Simulation summary

* AlHf3N (No. 63), O substituting for N, 1 of 6 replaced: PBEsol substitutional energy -1.25 eV
* Li2Zn2PAs (R3m), C substituting for P, under +1.2% of biaxial strain in the (0001) plane ({111} on the underlying cubic axes), 1 in 4: SevenNet-l3i5 (machine-learned potential) substitutional energy 3.25 eV